Calculated properties

| Formula | Space group | System | Method | Remark | Result |
|---|---|---|---|---|---|
| plumbic oxide | No. 12 | [010] axis strained by +3%, remaining dimensions unchanged | r2SCAN-L | - | density of states within about 0.2 eV of the Fermi level 0.214 states/eV per atom |
| GaAgSc | No. 44 | - | HSE | - | elastic Debye temperature 353.8 K |
| InAg₂Sr | No. 216 | - | vdW-DF3-opt2 | - | formation energy -0.16 eV/atom |
| Ru₂YGeSi | No. 107 | (001) plane strained biaxially by +1% | optB86b-vdW | - | energy relative to the unstrained cell 2.631 meV/atom; mean in-plane stress, positive in tension 2.579 GPa |
| AlHfC₂ | No. 123 | - | BEEF-vdW | - | computed band gap 0.00 eV |
| Ca3MgF8 | Immm | - | HSE | doubtful: it includes the strain energy of another functional's geometry | formation energy -3.92 eV/atom |
| In₂BAlAs₄ | No. 160 | - | rev-vdW-DF2 | doubtful: it includes the strain energy of another functional's geometry | formation energy 0.02 eV/atom |
| Sn₄PdCo₂ | No. 166 | - | r2SCAN-L | - | density of states within about 0.2 eV of the Fermi level 0.613 states/eV per atom |
| InCr₂ | No. 139 | - | GGA-PBEsol | - | formation energy 0.27 eV/atom |
| Zn₃CaO₄ | No. 115 | - | r²SCAN | - | density 4.753 g/cm³; mean distance to the nearest neighbour 2.020 Å; lattice constant a 3.384 Å; lattice constant c 9.159 Å; mean distance from the Ca site to its 4 nearest neighbours 2.208 Å |
| L21 Fe₂MnSi | - | -0.75% axial strain in the [001] direction | HSE | doubtful | energy relative to the unstrained cell -100.6 meV/atom; uniaxial stress, positive in tension 9.425 GPa |
| SnCd₃Se₄ | No. 221 | - | PET-OMAD-S (machine-learned potential) | - | shear modulus (Hill average) 27.31 GPa; Young's modulus (Hill average) 71.59 GPa; highest zone-centre vibration of the computed cell 148.0 cm⁻¹; energy of mixing from CdSe and SnSe in the Fm-3m structure -3.038 meV/atom; Poisson's ratio (Hill average) 0.311; longitudinal speed of sound in a polycrystal 3.792 km/s |
| EuGe2-type barium silicide | - | - | SevenNet-0 (machine-learned potential) | doubtful: it relaxed to a cell whose proportions differ from the given one's by over 8% | lowest optical phonon at the zone centre (negative if imaginary) 74.59 cm⁻¹ |
| Cu₈Se₃O | No. 216 | - | r2SCAN+D4 | doubtful: the cell and its end members may not have kept one structure | energy of mixing from Cu2O and Cu2Se in the Pn-3m structure 91.51 meV/atom |
| BaSe₂S | No. 113 | - | rSCAN | - | computed band gap 1.29 eV |
| GaAlMn₂LaSi | No. 99 | - | r²SCAN | doubtful: it relaxed to a cell whose proportions differ from the given one's by over 8% | magnetic moment 0.97 μB/atom |